Calculated properties

Fr2NaGaCl3F3 [Fmm2]
functional: PET-MAD-S 1.6 (machine-learned potential)
remark: doubtful: the cell and its end members may not have kept one structure
mixing energy relative to Fr<sub>2</sub>NaGaF<sub>6</sub> and Fr<sub>2</sub>NaGaCl<sub>6</sub> in the Fm-3m structure: 46.36 meV/atom